Simulation summary

wurtzite aluminium nitride, calcium-vacancy pair (Ca(Al)–V(N)), charge -1, spin 1/2, about C1 symmetry, nucleus: Al with 4 N at 1.89 to 1.91 Å, 3.02 Å from the atom with the most spin; DD-PBE0 on HSE06 geometries; quadrupole coupling constant CQ(²⁷Al) 1.71 MHz; Voronoi spin population of the atom 0.008 electrons
theta-aluminum(III) oxide, nitrogen-hydrogen pair (N(O)–H(i)), charge -1, spin 1/2, on the O site with 3 Al at a mean 1.83 Å, about Cs symmetry, nucleus: Al with 6 O at 1.78 to 2.03 Å, 4.69 Å from the atom with the most spin; DD-PBE0 on HSE06 geometries (remark: this charge is never the stable one); quadrupole coupling constant CQ(²⁷Al) -8.92 MHz; Voronoi spin population of the atom 0.013 electrons